Task: estimate the rev-vdW-DF2 result for MoCl5(ads) on Mo(110) (remark: some starts fell apart, so it may be short-lived).
Answer: shortest bond from adsorbate Mo to surface Mo 2.60 Å, nearest-neighbour Cl_ads–Mo_surf distance 2.58 Å and longest Mo-Cl bond length in the adsorbate 2.52 Å

Q: What does rev-vdW-DF2 give for surface-bound MoO(OH)Br2 on (001)-oriented, Mo/N-terminated beta-phase Mo2N?
A: The shortest bond from adsorbate Mo to surface Mo is 2.75 Å, the nearest-neighbour Br_ads–Mo_surf distance is 2.63 Å, the nearest-neighbour O_ads–Mo_surf distance is 2.01 Å, the longest Mo-Br bond length in the adsorbate is 2.66 Å, the longest Mo-O bond length in the adsorbate is 2.05 Å and the O–H bond distance in the adsorbate is 0.98 Å.

Q: What does rev-vdW-DF2 give for Mo(N(CH3)2)2 on Si-terminated Mo3Si(110)?
A: The shortest bond from adsorbate Mo to surface Mo is 2.32 Å, the nearest-neighbour Mo_ads–Si_surf distance is 2.62 Å, the nearest-neighbour N_ads–Si_surf distance is 1.91 Å, the Mo–N bond distance in the adsorbate is 2.19 Å and the C–N bond distance in the adsorbate is 1.48 Å.